Calculated properties

r2SCAN predicts that barium zinc fluoride [#140] has an average partial charge on barium by Bader partitioning of 1.73 e, an average partial charge on zinc by Bader partitioning of 1.49 e and an average partial charge on fluorine by Bader partitioning of -0.81 e.